When interstitial O near the a-Al₂O₃/a-InGaZn₄O₇ interface (in a-Al₂O₃, 1.4 Å from interface 2, bonded to 2 Al + 1 In for q = +1 and 2 Al + 1 In for q = -2) is calculated with r2SCAN meta-GGA (remark: one site in one model; a metastable level in HSE06; the glass itself may hold the carrier; the defect moves or rebonds away from this site; its depth differs with its charge; the same calculation in HSE06 missed its lab check), the transition level above valence band of amorphous InGaZn4O7 (0/-1) is 0.73 eV and the transition level above valence band of amorphous InGaZn4O7 (-1/-2) is 0.37 eV.